hexagonal Zr₅Sb₃As (P6₃/mcm, no. 193) | r²SCAN | 1D u_rms(Zr) at 0 K: 0.038 angstrom | 1D u_rms(Sb) at 0 K: 0.034 angstrom | 1D u_rms(As) at 0 K: 0.039 angstrom
monoclinic TiBO₃ (titanium(III) borate) (C2/c, no. 15) | r²SCAN+U | 1D u_rms(Ti) at 0 K: 0.039 angstrom | 1D u_rms(B) at 0 K: 0.051 angstrom | 1D u_rms(O) at 0 K: 0.053 angstrom
CaMg2Al2N4 (Cm) | r²SCAN | 1D u_rms(Ca) at 0 K: 0.049 angstrom | 1D u_rms(Mg) at 0 K: 0.049 angstrom | 1D u_rms(Al) at 0 K: 0.043 angstrom | 1D u_rms(N) at 0 K: 0.053 angstrom
rhombohedral Zr₃FeF₁₅ (R3̄c, no. 167) | r²SCAN+U | 1D u_rms(Fe) at 0 K: 0.038 angstrom | 1D u_rms(Zr) at 0 K: 0.032 angstrom | 1D u_rms(F) at 0 K: 0.062 angstrom
TaSe2 (R-3m) | r²SCAN+rVV10 | 1D u_rms(Ta) at 0 K: 0.032 angstrom | 1D u_rms(Se) at 0 K: 0.038 angstrom
trigonal Ti₂Al₂BaO₈ (P3̄, no. 147) | r²SCAN | 1D u_rms(Ba) at 0 K: 0.042 angstrom | 1D u_rms(Al) at 0 K: 0.046 angstrom | 1D u_rms(Ti) at 0 K: 0.041 angstrom | 1D u_rms(O) at 0 K: 0.064 angstrom
monoclinic Sc₂Se₃ (scandium sesquiselenide) (C2/c, no. 15) | r²SCAN | 1D u_rms(Sc) at 0 K: 0.048 angstrom | 1D u_rms(Se) at 0 K: 0.043 angstrom
orthorhombic GaZnON (Pca2₁, no. 29) | r²SCAN | 1D u_rms(Zn) at 0 K: 0.041 angstrom | 1D u_rms(Ga) at 0 K: 0.036 angstrom | 1D u_rms(O) at 0 K: 0.052 angstrom | 1D u_rms(N) at 0 K: 0.049 angstrom